DFT results

| compound | symmetry | functional | result |
|---|---|---|---|
| MoP4O12 | P-1 | DFT-HSE06 | computed band gap 2.2 eV |
| FePtO2 | R-3m | r²SCAN+U | volume 12 Å³/atom |
| Ba3As4 | Fdd2 | r²SCAN+rVV10 | distance to the next valence band 0.19 eV |
| Rb2FeSbF6 | I4/mmm | r²SCAN+U | formation energy -2.5 eV/atom |